Simulation summary

Task: estimate the r2SCAN+rVV10 result for HfO2 + 6.25 at.% Sr (cation basis), orthorhombic Pbca, antipolar, with 3.12% of O sites empty to balance the dopant charge (on a (111) polar-phase template at 0% epitaxial strain, in its own energetically favored orientation, one Hf30Sr2O62 quasirandom configuration) (remark: not checked against measurements).
Answer: shortest edge of the pseudocubic cell 5.024 Å, middle edge of the pseudocubic cell 5.118 Å and longest edge of the pseudocubic cell 5.249 Å

Q: What does HSE give for a near-interfacial La atom occupying one Si site in a stack of SiO2 on the polar planes of 4H-SiC (0.9 Å into the 4H-SiC from interface 2, the C face, (000-1), of 4H-SiC against SiO2, at a site bonded to 4 C, Fermi level at the VBM of 4H-SiC, against double hcp La and Si) (remark: one site in one model; includes a wider rearrangement of the stack; not converged with the cell's size; its depth differs with its charge; a hybrid's energy for a metal is a doubtful reference; not checked against measurements)?
A: The formation energy (charge -3) is 11.40 eV.

Task: estimate the ωB97X-D3(BJ) result for the gas-phase reaction of Ru(cod)(CO)2 with CH4 to give RuH(CH3)(cod)(CO)2 (cod: 1,5-cyclooctadiene).
Answer: Hirshfeld charge on the Ru in the first reactant 0.24 e, C-H distance (reacting bond in the second reactant) 1.10 Å, C-H Mayer bond order (reacting bond in the second reactant) 1.00 and Hirshfeld charge on the C in the second reactant -0.17 e

Task: estimate the r2SCAN+rVV10 result for the reaction Nb-O + H2 → Nb-H + H-O of one molecule with one Nb-O bond in amorphous Nb2O5 (at one 1.88 Å bond picked for a low transition state and for a low product, with the attacked Nb bonded to 5 O, and the leaving O to 2 Nb at an angle of 99° to the bond) (remark: not checked against measurements; a learned potential made the glass; the search is unsure in glasses with a metal).
Answer: energy of the molecule beside the bond before it reacts (relative to the free gas and the empty glass) 0.48 eV

Task: estimate the transition-state theory on r2SCAN+rVV10 result for the reaction (O)2Al(OiPr)* + H2O → (O)2Al(OH)* + iPrOH (co-reactant's ligand exchange; following O-H* + AlMe2(OiPr) → O-AlMe(OiPr)* + CH4 and then O-H* + O-AlMe(OiPr)* → (O)2Al(OiPr)* + CH4; the grafted Al is bonded to two O and one OH of the surface) on hydroxyl-terminated α-Al2O3(0001), 15.3 bridging OH per nm² (A = 1.37 nm² per surface cell) (remark: this method missed its lab check on barriers; the products lie above the transition state).
Answer: log10 of the rate of crossing the barrier in s⁻¹ (from the gas at 1 Torr, per free site, 100 °C) 1.6, log10 of the rate of crossing the barrier in s⁻¹ (from the gas at 1 Torr, per free site, 200 °C) 1.6, log10 of the rate of crossing the barrier in s⁻¹ (from the gas at 1 Torr, per free site, 300 °C) 1.7, log10 of the rate of crossing the barrier in s⁻¹ (from the gas at 1 Torr, per free site, 400 °C) 1.7, log10 of the rate constant of crossing the barrier in s⁻¹ (from the adsorbed state, 100 °C) 2.9 and log10 of the rate constant of crossing the barrier in s⁻¹ (from the adsorbed state, 200 °C) 4.9

Task: estimate the HSE06-D3(BJ)//r2SCAN+rVV10 result for the etch step (*N)SnF3 + HF(g) → *NH + SnF4(g) (HF breaking the last Sn-N back bond; once the site has reacted with 2 HF; Sn in place of the reacting Si atom; the site also has a dative bond to *NH; the site also has a dative bond to *NH2) on β-Si3N4(0001) with 6.0 NH2 and 6.0 NH per nm² (1.50 nm² cell) (remark: r2SCAN+rVV10 missed its lab check on barriers).
Answer: activation barrier (from the adsorbed state) 1.46 eV

Task: estimate the r²SCAN result for Sc-doped tetragonal (P42/nmc) ZrO2 with Sc on 12.5% of cation sites and compensating vacancies on 3.12% of O sites (on a (111) polar-phase template at -2% epitaxial strain, in its own energetically favored orientation, one Zr28Sc4O62 quasirandom configuration) (remark: not checked against measurements).
Answer: shortest edge of the pseudocubic cell 5.086 Å, middle edge of the pseudocubic cell 5.098 Å and longest edge of the pseudocubic cell 5.179 Å

Task: estimate the rev-vdW-DF2 result for the surface dissociation step SiCl2CH3* + * → SiClCH3* + Cl* on Co/Si-terminated CoSi2(110).
Answer: Si-Cl distance in the transition state (breaking bond) 3.11 Å, magnitude of the transition state's imaginary frequency (rigid slab) 18 cm-1, net Bader charge on the adsorbate in the transition state -0.28 e and zero-point correction to the forward barrier -0.01 eV

Task: estimate the rev-vdW-DF2//r2SCAN+rVV10 result for the reaction AlCl3(g) → AlCl2* + Cl* (dissociative adsorption; AlCl2 goes to the N rest atom and Cl to the Al adatom) at an adatom and the nearest rest atom (bare Al and bare N) on clean AlN(000-1)-(2×2) surface with Al adatoms (in-plane supercell area of 1.00 nm²) (remark: not checked against measurements).
Answer: adsorption energy before reaction (negative if bound) -5.04 eV and reaction energy (from the separated reactants to the product) -5.71 eV

Q: What does r2SCAN on HSE06 geometries give for a Ru substitutional on Ti in tetragonal SrTiO3 (charge 0, spin 1, about C1 symmetry, nucleus: O with 1 Ru at 1.90 Å, 1 Ti at 2.07 Å and 3 Sr at 2.65 to 2.77 Å, 1.9 Å from the atom with the most spin) (remark: some of the distortion may be the host's own; in a test radical the isotropic part was over 25% off the all-electron value)?
A: The isotropic ¹⁷O hyperfine coupling a is -12.5 MHz and the axial ¹⁷O hyperfine coupling b (A∥ = a + 2b) is 8.09 MHz.

Task: estimate the RPBE on r2SCAN+rVV10 geometries result for a shorted capacitor of polar (Pca21) ZrO2 (111) between Ru(0001) electrodes (6 cation planes thick, hcp Ru strained to fit the film, abrupt single-domain model, polarization counted from cubic fluorite, with 1/2 H added for each outermost cation at its top interface, polarized away from the top interface) (remark: not checked against measurements).
Answer: shift of the top interface's electron barrier from the stoichiometric interface's 0.08 eV

Task: estimate the HSE result for a vanadium substitutional on Ti in anatase TiO2 (I41/amd) (charge 0, spin 1/2, about Cs symmetry, nucleus: Ti with 6 O at 1.90 to 1.99 Å, 3.01 Å from the atom with the most spin, mean of 2 alike) (remark: hardly checked against measurements for such a metal).
Answer: principal ⁴⁷Ti hyperfine value (smallest in size) -4.11 MHz, principal ⁴⁷Ti hyperfine value (middle in size) -4.55 MHz, principal ⁴⁷Ti hyperfine value (largest in size) -5.36 MHz and core-polarization part of the isotropic ⁴⁷Ti hyperfine coupling 0.20 MHz

Q: What does GGA-PBEsol give for Pd at the Σ11 (332)[1-10] symmetric tilt grain boundary in fcc Cu (one solute atom per 1.20 nm²) (remark: only its sign in r2SCAN was checked against measurements)?
A: The Rice-Wang change in the work of separation per solute atom (negative if embrittling) (solute at its most stable site on either fracture surface) is 0.11 eV.

Q: What does RPBE at r2SCAN's lattice give for N on P's site next to a vacancy of P in zinc-blende GaP (F-43m) (charge -1, C1 symmetry, local vibrational mode: the 3rd highest of 3)?
A: The harmonic wavenumber (64-site cell, one k-point) is 428 cm-1.

Task: estimate the r2SCAN+rVV10//rev-vdW-DF2 result for SiH3 adsorbed on the Co/Si-terminated (100) surface of CoSi precovered with 1.3 iPr-amd per nm² (1.56 nm² cell, iPr-amd: N,N'-diisopropylacetamidinate) (remark: the same calculation in rev-vdW-DF2 missed its lab check on clean surfaces; the slab's lower magnetic state isn't used; the clean surface's cell may differ in width).
Answer: change in adsorption energy from the clean surface (positive if weaker) -0.14 eV

Task: estimate the r2SCAN+rVV10 result for a neutral Te atom on Ge's site in H-passivated Ge(111) (A = 1.25 nm² per surface cell).
Answer: mean length of the Te atom's bonds to the host (in the top atomic layer) 2.67 Å, mean length of the Te atom's bonds to the host (in the fourth atomic layer) 2.71 Å, mean length of the Te atom's bonds to the host (in the eighth atomic layer) 2.73 Å and mean length of the Te atom's bonds to the host (in the top atomic layer, without that site's H) 2.68 Å

Task: estimate the HSE06 on r2SCAN geometries result for a Zn atom (bonded to 4 O; 3.92 Å from the defect) at an O vacancy holding one H (charge +1; as H on metal; the missing O was bonded to 3 In; nearest metals In at 1.9 Å, In at 2.3 Å, In at 2.6 Å, Zn at 3.3 Å and Zn at 3.3 Å) in amorphous In-Zn oxide (In:Zn = 1:1) (remark: such values missed their lab check; a learned potential made the glass; includes a lasting rearrangement of the glass).
Answer: quadrupole coupling C_Q of ⁶⁷Zn 35.2 MHz

Q: What does ωB97M-V with measured sublimation enthalpies give for the reaction Ni(Me-amd)2(g) → Ni(s) + CH3NC(CH3)NCH2(g) + CH3CHNCH3(g) + HCN(g) + H2(g) (Me-amd: N,N'-dimethylacetamidinate) (remark: this method missed its lab check)?
A: The reaction enthalpy at 298 K is 1.62 eV.

Task: estimate the HSE06 on r2SCAN geometries result for an O atom (bonded to 1 In and 2 Ga at 1.84 to 2.19 Å) in amorphous In-Ga-O with In:Ga = 1:1 (undefected host, quenched structure no. 8) (remark: such values missed their lab check; a learned potential made the glass).
Answer: quadrupole coupling C_Q of ¹⁷O 3.62 MHz

Q: What does r2SCAN with HSE06 band edges give for an I substitutional on As in luzonite-type Ga3AlAs4 (ordered alloy, elemental reference states for all atomic chemical potentials) (remark: not checked against measurements)?
A: The formation energy with Fermi level in mid gap is 1.93 eV and the most stable charge with Fermi level in mid gap is 2 e.

Task: estimate the HSE result for a defect pair of a Fe substitutional on Ga and F in an interstitial position in α-GaN (charge -1, spin 5/2, about Cs symmetry, nucleus: Ga with 4 N at 1.91 to 1.95 Å, 3.2 Å from the atom with the most spin, mean of 2 alike).
Answer: quadrupole coupling eQVzz/h of ⁶⁹Ga -7.82 MHz, field-gradient asymmetry η 0.22, net spin on the atom (in its Voronoi cell) 0.007 electrons, net s spin on the atom (in its PAW sphere) 0.001 electrons, net p spin on the atom (in its PAW sphere) 0.003 electrons and net d spin on the atom (in its PAW sphere) 0.003 electrons

Q: What does PBE0-D3(BJ) on r2SCAN+rVV10 geometries give for the reaction Si-O + H2 → Si-H + H-O of one molecule with one Si-O bond in MgSiO3 (amorphous) (on average for 3 bonds taken as representative) (remark: the same calculation in r2SCAN+rVV10 missed its lab check on reaction energies; a learned potential made the glass; the search is unsure in glasses with a metal)?
A: The reaction energy (from the free gas and the empty glass, negative if favourable) is 1.59 eV.

Task: estimate the r2SCAN with HSE06 band edges result for a Rh substitutional on Y in YAl3N4 (Cm) (ordered alloy) (remark: less sure for a partly filled d or f shell; a charge may not be stable; an unsure finite-size correction; the carriers may be the host's own; the host's gap may be too narrow).
Answer: transition level above valence band (+3/+2) 0.12 eV and transition level below conduction band (+3/+2) 3.59 eV

Task: estimate the transition-state theory on r2SCAN+rVV10 with PBEsol's prefactor result for a single Ni adatom on Ir(110) (remark: this method missed its lab check on barriers; the program warned about an electronic state; the slab's magnetism may be an artefact).
Answer: rate per path of hopping in the easiest direction (25 °C) 6.8 s⁻¹, rate per path of hopping in the easiest direction (100 °C) 1400 s⁻¹, rate per path of hopping in the easiest direction (250 °C) 570000 s⁻¹ and rate per path of hopping in the easiest direction (400 °C) 1.6e+07 s⁻¹

Q: What does PBEsol ΔSCF on HSE06 geometries give for an added Mg atom (bonded to 5 O at 1.95 to 2.17 Å; 2.3 Å into the amorphous InGaZn4O7 from the interface) at Mg on Zn's site with added H (charge +1; 2.2 Å into the amorphous InGaZn4O7 from the interface) in a stack of bilayer of a-Al2O3 on top of a-InGaZn4O7 (remark: atoms' shifts narrowly missed their lab check; one small model of the interface)?
A: The core-level Mg 2p binding energy (from the valence band maximum of amorphous InGaZn4O7, calibrated to one measured line) is 47.93 eV.

Task: estimate the r²SCAN result for Mg at the Σ9 (221)[1-10] symmetric tilt boundary in face-centred cubic Rh (sitting substitutionally on Rh positions, solute excess counted as 4.62 solute atoms per nm²).
Answer: shortest Mg-Rh distance 2.68 Å, shortest Mg-Mg distance 2.69 Å, Bader charge of the Mg solute 1.59 e and expansion normal to the boundary, relative to the clean one 0.04 Å

Q: What does RPBE-D3//r2SCAN+rVV10 give for CoCp2 adsorbed on fluorinated rutile SnO2(110), with 4.7 terminal F and 4.7 bridging F per nm² (adsorbed without dissociation, 0.78/nm²) (remark: not checked against measurements; a self-trapped state could be lower; the gap nearly closes, so it's sensitive to the cell and method; depends on the slab's thickness)?
A: The adsorption energy (negative if bound) is -3.42 eV.

Task: estimate the LAK on r2SCAN geometries result for an O atom (bonded to 1 In and 2 Ga; 2.58 Å from the defect) at an O vacancy (charge 0; the missing O was bonded to 2 In and 2 Ga; nearest metals Ga at 1.0 Å, Ga at 2.2 Å, In at 2.2 Å, In at 2.8 Å and Ga at 3.2 Å) in amorphous In-Ga-O with In:Ga = 1:5 (remark: such values missed their lab check; a learned potential made the glass).
Answer: quadrupole coupling C_Q of ¹⁷O 5.66 MHz

Task: estimate the RPBE on rescaled r2SCAN geometries result for a freestanding nanowire (growth direction [001], diameter 0.43 nm) of TiSi2 (Fddd) (a shortest and c longest, Ti3Si6 per period, 9 atoms in total) (remark: not checked against measurements; partly reconstructed from the ideal cut).
Answer: excess energy over the bulk crystal (0 K) 1.315 eV/atom and excess energy per nominal surface area (0 K) 1.60 J/m²

Task: estimate the rev-vdW-DF2 result for an ordered monolayer of the aminosilane C8H21NSi (O-H* + R-SiMe2(NMe2) → O-SiMe2R* + HNMe2, R = butyl) on α-quartz SiO2(10-10) with 7.6 vicinal silanols per nm² (2.55 molecules per nm², 2 per cell).
Answer: number of gauche bonds in the tails 0 per cell, mean number of bonds to the surface 1 per molecule and mean bond length from the molecule's Si to the surface's O 1.71 Å

Q: What does GGA-PBEsol give for the band of the Zn-O stretch of O bonded to Mo and Zn (2 modes per cell) at the reacting site after the step O-H* + MoO2Cl2 → O-MoO2Cl* + HCl on hydroxylated wurtzite ZnO(0001), with 5.6 bridging OH per nm² (1.1 nm² cell) (remark: not checked against measurements; the slab has an unscreened polarization field; the product may have lower forms)?
A: The infrared intensity (per cell, field normal to the surface) is 14 km/mol.

Task: estimate the ωB97X-D3(BJ) result for the gas-phase protolysis MoO2Br2 + CH3C(O)OH → MoO2(CH3C(O)O)Br + HBr.
Answer: Mo-Br distance (reacting bond in the first reactant) 2.38 Å, Mo-Br Mayer bond order (reacting bond in the first reactant) 1.03, Hirshfeld charge on the Mo in the first reactant 0.83 e, H-O distance (reacting bond in the second reactant) 0.97 Å and H-O Mayer bond order (reacting bond in the second reactant) 0.95